## one excess Cd atom in methyl-terminated silicate glass (SiCOH) having 2 methyl groups per 3 Si atoms, Fermi level at mid-gap
HSE06 on r²SCAN geometries results
remark: not checked against measurements; the glass is a bond-switching model; no lower charge was tried
most stable charge state: 0.00 e

## an extra Bi atom in amorphous Si3N4, Fermi level at mid-gap
DD-PBE0 on r²SCAN geometries results
remark: not checked against measurements; a learned potential made the glass; the guest binds to a flaw of the glass in some cells
most stable charge state: 1 e

## La atom dissolved interstitially in amorphous InGaZnO4, Fermi level at mid-gap
PBEsol on r²SCAN geometries results
remark: not checked against measurements; a learned potential made the glass
most stable charge state: 3 e

## Li atom dissolved interstitially in amorphous SnO2, Fermi level at mid-gap
r2SCAN meta-GGA results
remark: not checked against measurements; a learned potential made the glass
most stable charge state: 1 e

## extra Sb atom in amorphous fluorosilicate glass (SiOF) with 7% F, Fermi level at mid-gap
PBEsol on r²SCAN geometries results
remark: not checked against measurements; the glass is a bond-switching model
most stable charge state: 0.00 e

## an extra Mo atom in fluorosilicate glass (SiOF) with 7% F, Fermi level at mid-gap
r²SCAN+rVV10 on r²SCAN geometries results
remark: not checked against measurements; the glass is a bond-switching model
most stable charge state: 1 e

## hexagonal SiC (space group P6_3mc, no. 186), V_Si at the Si core of the basal-plane 90° Shockley partial, 4H polytype, Burgers vector 1/3⟨1-100⟩, line along ⟨11-20⟩, glide plane (0001), core structure: glide set, with the double-period reconstruction, one defect per 12.3 Å of line
HSE06 on r²SCAN geometries results
remark: not checked against measurements; a neighbour fills the vacancy at the core or in the bulk
most stable charge state (at the core, Fermi level at mid-gap): 1 e
most stable charge state (in the bulk, Fermi level at mid-gap): 1 e
transition level above the bulk valence band (+2/+1, at the core): 1.15 eV
transition level above the bulk valence band (+1/0, at the core): 1.61 eV
transition level above the bulk valence band (0/-1, at the core): 2.13 eV
transition level above the bulk valence band (-1/-2, at the core): 2.39 eV

## Na atom dissolved interstitially in amorphous LaAlO3, Fermi level at mid-gap
r²SCAN+rVV10 on r²SCAN geometries results
remark: not checked against measurements; a learned potential made the glass
most stable charge state: 1 e